Formula	Symmetry	Case	Method	Remark	Calculated band gap [eV]
ordered AgGe₀.₅Si₀.₅Te₂	Fmm2, no. 42	-2% uniaxial strain along [001]	DFT-r2SCAN	doubtful: the gap is so narrow that the bands may be crossed or inverted	0.11